monoclinic TiPtTe₄ (P2/m), under 1.5 GPa pressure
functional: r2SCAN+rVV10
density of states within about 0.2 eV of the Fermi energy: 0.519 states/eV per atom

hexagonal PrPtPdGa (P6₃mc)
functional: PBEsol
density of states within about 0.2 eV of the Fermi energy: 2.135 states/eV per atom
electron spin polarization in an energy window around E_F: 78.68 %
maximum spin magnetic moment on a single atom: 1.884 Bohr magnetons

tetragonal FeNi₆Cu (P4/mmm)
functional: r2SCAN+SOC
density of states within about 0.2 eV of the Fermi energy: 0.754 states/eV per atom
maximum spin magnetic moment on a single atom: 3.075 Bohr magnetons
maximum on-site orbital magnetic moment (absolute value): 0.050 Bohr magnetons

orthorhombic RhCu₂Al₄ (Cmmm), under biaxial strain of +2% in the (001) plane
functional: r2SCAN
density of states within about 0.2 eV of the Fermi energy: 0.228 states/eV per atom
average of the two in-plane principal stresses (tension taken as positive): 5.329 GPa

PtNi7 (P-6m2), -1.2% biaxial strain in the (0001) plane
functional: r2SCAN+rVV10
density of states within about 0.2 eV of the Fermi energy: 1.379 states/eV per atom
electron spin polarization in an energy window around E_F: -78.14 %
maximum spin magnetic moment on a single atom: 0.805 Bohr magnetons

hexagonal V₂CO (P6₃/mmc)
functional: LDA
density of states within about 0.2 eV of the Fermi energy: 0.647 states/eV per atom

tetragonal VFe₂Ni₃ (P4/mmm), under biaxial strain of +2.4% in the (001) plane
functional: r2SCAN
density of states within about 0.2 eV of the Fermi energy: 0.700 states/eV per atom
electron spin polarization in an energy window around E_F: -25.65 %
maximum spin magnetic moment on a single atom: 2.893 Bohr magnetons

ErLuNi2Ga4 (Amm2)
functional: r2SCAN
density of states within about 0.2 eV of the Fermi energy: 0.571 states/eV per atom
electron spin polarization in an energy window around E_F: -41.25 %
maximum spin magnetic moment on a single atom: 2.915 Bohr magnetons